Calculated properties

Mg2SnCdSe4 (P4/mmm), substitutional chlorine on the selenium site (ClSe) (next to 4 Cd and 2 Mg), with 12.5% chlorine
functional: PBEsol
lattice parameter along the a axis: 4.024 Å
c: 11.27 Å
average distance from the dopant site to its 6 nearest neighbors: 2.861 Å
change in cell volume per atom: 0.921 %

Ta3Al5 (Pmmm), substitutional tin on the aluminum site (SnAl) (site 1 of 4), with 10% tin
functional: PBE
lattice parameter along the a axis: 3.886 Å
b lattice parameter: 4.136 Å
c: 8.366 Å
average distance from the dopant site to its 12 nearest neighbors: 2.929 Å
change in cell volume per atom: 2.541 %

ZrN (P63/mmc)
functional: PBEsol
lattice parameter along the a axis: 3.165 Å
c: 5.441 Å
mass per unit volume: 7.404 g/cc
mean nearest-neighbor separation: 2.278 Å
minimum distance between any two atoms: 2.278 Å
experiment: ZrN (phase not stated): density 7.09 g/cm³ (cubic)

TiAl3-type NbGa3, substitutional molybdenum on the niobium site (MoNb), with 20% molybdenum
functional: PBEsol
lattice parameter along the a axis: 3.765 Å
c: 8.635 Å
average distance from the dopant site to its 12 nearest neighbors: 2.786 Å
change in cell volume per atom: -0.917 %

MgW (Cmmm), ε_biaxial = -1%, strain plane (010)
functional: PBEsol
lattice parameter along the a axis: 3.321 Å
b lattice parameter: 4.256 Å
c: 4.651 Å

GaAlBAs3 (C2221), substitutional silicon on the boron site (SiB), 1 of 4 replaced
functional: PBE
lattice parameter along the a axis: 5.607 Å
b lattice parameter: 16.16 Å
c: 5.538 Å
average distance from the dopant site to its 4 nearest neighbors: 2.388 Å
change in cell volume per atom: 4.563 %

Ag12Sn3Sb (Pmm2)
functional: r2SCAN
lattice parameter along the a axis: 4.803 Å
b lattice parameter: 6.065 Å
c: 10.43 Å

HfSnO4 (C2/m)
functional: PBE
lattice parameter along the a axis: 11.30 Å
b lattice parameter: 4.030 Å
c: 8.026 Å
mass per unit volume: 7.037 g/cc
mean nearest-neighbor separation: 2.068 Å
β (conventional cell): 111.1 degrees

GeTe, nanosheet
functional: PBE
lattice parameter along the a axis: 4.234 Å
b lattice parameter: 4.364 Å
vertical distance between the top and bottom atoms: 3.038 Å

Hf3ZrSe8 (P-3m1)
functional: PBE+D3(BJ)
lattice parameter along the a axis: 3.722 Å
c: 24.27 Å

Hf3Se4Te2 (P-3m1)
functional: PBE+D3(BJ)
lattice parameter along the a axis: 3.756 Å
c: 18.84 Å

ScTaC2 (P63/mmc)
functional: PBEsol
lattice parameter along the a axis: 3.201 Å
c: 10.31 Å

GaAlNAs (P3m1), substitutional tin on the gallium site (SnGa), 1 of 9 replaced
functional: PBE
lattice parameter along the a axis: 3.654 Å
c: 6.043 Å
average distance from the dopant site to its 3 nearest neighbors: 2.532 Å
change in cell volume per atom: 2.325 %

PbSi5C6 (P3m1), Al substituting for Si (site 1 of 5), 1 in 15
functional: PBEsol
lattice parameter along the a axis: 3.180 Å
c: 15.86 Å
average distance from the dopant site to its 4 nearest neighbors: 2.027 Å
change in cell volume per atom: 0.487 %

Al2MnCu (P4/mmm)
functional: PBEsol
lattice parameter along the a axis: 2.800 Å
c: 6.496 Å

K3SbSe4 (R3c), Sn substituting for Sb, 1 in 4
functional: PBE
lattice parameter along the a axis: 11.80 Å
c: 13.49 Å
average distance from the dopant site to its 4 nearest neighbors: 2.565 Å
change in cell volume per atom: -0.141 %

Pd2Si (P31m)
functional: PBE
lattice parameter along the a axis: 6.519 Å
c: 3.536 Å

Sc4AlN5 (C2/m)
functional: PBE
lattice parameter along the a axis: 10.40 Å
b lattice parameter: 3.139 Å
c: 7.692 Å

SnSSe (P3m1)
functional: PBE+D3(BJ)
lattice parameter along the a axis: 3.758 Å
c: 29.40 Å

Al5PAs4 (I-4)
functional: PBEsol
lattice parameter along the a axis: 8.914 Å
c: 5.638 Å
mass per unit volume: 3.452 g/cc
mean nearest-neighbor separation: 2.417 Å
minimum distance between any two atoms: 2.380 Å

perovskite KNiF3 (Pm-3m), Ba substituting for K, 12.5% Ba
functional: PBEsol
remark: doubtful: the cells may be in different spin or electronic states, so their differences needn't come from the stated change
lattice parameter along the a axis: 4.030 Å
average distance from the dopant site to its 12 nearest neighbors: 2.784 Å
change in cell volume per atom: 5.976 %

CdZnGa4O8 (F-43m)
functional: PBEsol
lattice parameter along the a axis: 8.494 Å
mass per unit volume: 6.338 g/cc
mean nearest-neighbor separation: 2.002 Å
average distance from Ga to its 6 nearest neighbors: 2.007 Å

Sr2NCl (R-3m), substitutional carbon on the nitrogen site (CN), 1 of 7 replaced
functional: PBE
lattice parameter along the a axis: 3.945 Å
c: 21.29 Å
average distance from the dopant site to its 6 nearest neighbors: 2.714 Å
change in cell volume per atom: 1.490 %

PtPdGeSi (Pmn21)
functional: PBEsol
lattice parameter along the a axis: 3.563 Å
b lattice parameter: 5.700 Å
c: 6.047 Å
mass per unit volume: 10.88 g/cc
mean nearest-neighbor separation: 2.448 Å
minimum distance between any two atoms: 2.417 Å